DFT results

RuSi(110) on Ca₃SnO(110) by r2SCAN+rVV10 → work of separation (WoS) 2.00 J/m², d_min (film–substrate) 2.71 Å, interface dipole 3.01 eV
amorphous SiO₂/HfO₂ stack with a layer of thallium oxide by r2SCAN (remark: a learned potential made the glass) → extra thickness 2.68 Å, excess energy per cation over the crystalline oxide -0.694 eV
film of a-LaNbO₄ on 4H-SiC by r2SCAN (remark: a learned potential made the glass) → gate insulator density ρ_ins 5.31 g/cm³, electronic contribution to the insulator's dielectric constant 4.21
MgAl₂Se₄(0001) on top of CuGaSe₂(101) by r2SCAN+rVV10 with HSE06 band edges → valence band discontinuity ΔEv (positive if higher in the film) 0.0700 eV, conduction band discontinuity ΔEc (positive if higher in the film) 0.665 eV
PrPt₂(111) on Au(111), lattice match 2 by r2SCAN+rVV10 → work of separation (WoS) 2.86 J/m², d_min (film–substrate) 2.70 Å, work function of the film minus that of the substrate -1.09 eV
Fm-3m TiN(100) on Fm-3m TmN(100) by r2SCAN+rVV10 → d_min (film–substrate) 2.01 Å, interface dipole 0.149 eV
Sr₂Nb₅O₉(001) on FeCo(110) by r2SCAN+rVV10 → work of separation (WoS) 1.84 J/m², d_min (film–substrate) 2.25 Å, work function of the film minus that of the substrate -2.16 eV
Pt(100) on Lu₂O₃(110), lattice match 3 by r2SCAN+rVV10 (remark: this method failed a lab check: work of separation) → work of separation (WoS) 1.67 J/m²
Zn0.1875Mg0.8125S/In0.5Al0.5P on Ge(110) by HSE06+SOC (remark: this method failed a lab check: barrier for electrons) → conduction band discontinuity ΔEc (positive if higher in the second layer) -0.245 eV
Ti₂AlC(0001) on K₂Pt(111) by r2SCAN+rVV10 → d_min (film–substrate) 2.64 Å, interface dipole 2.83 eV
CoSn(0001) on WSe₂(0001) by r2SCAN+rVV10 (remark: this method failed a lab check: work of separation) → work of separation (WoS) 0.506 J/m²
F-43m ZnS(110) on Pnnm PtO2(110) by r2SCAN+rVV10 → work of separation (WoS) 1.41 J/m², d_min (film–substrate) 1.66 Å, interface dipole -2.19 eV
I-42d AgAlTe2(101) on P42/mnm SnO2(110) by r2SCAN+rVV10 with HSE06 band edges → valence band discontinuity ΔEv (positive if higher in the film) 3.28 eV, conduction band discontinuity ΔEc (positive if higher in the film) 2.39 eV
AgInSe₂(101) on top of Si(110) by r2SCAN+rVV10 with HSE06 band edges → valence band discontinuity ΔEv (positive if higher in the film) -0.328 eV, conduction band discontinuity ΔEc (positive if higher in the film) -0.561 eV
Cu(100) on top of Sr₄As₂O(001) by r2SCAN+rVV10 with HSE06 band edges (remark: this method failed a lab check: a barrier's change between two metals on one substrate) → Ec − EF at the interface 0.568 eV, EF − Ev at the interface 1.18 eV
Pb(100) on BaB₂Se₆(001) by r2SCAN+rVV10 (remark: this method failed a lab check: work of separation) → work of separation (WoS) 0.345 J/m²